## Ca3Cu2O4Cl2 in I4/mmm, ε_[001] = -2.4%, uniaxial
DFT-r2SCAN results
volume: 14 Å³/atom

## WMoIrCoCu4 in Amm2, +0.5% (001) biaxial strain
DFT-r2SCAN results
lattice constant a: 4.287 Å
lattice constant b: 5.238 Å
lattice constant c: 9.243 Å
density: 12.56 g/cm³
mean distance to the nearest neighbour: 2.494 Å
shortest distance from Mo to its first shell of neighbours: 2.484 Å

## Ta2NbN3 in Cm, +1% (001) biaxial strain
DFT-PBE results
computed band gap: 0.0 eV

## Sr2GaMnO5F in Pmmm
DFT-HSE06 results
remark: not the ground state
magnetic moment: 0.3 μB/atom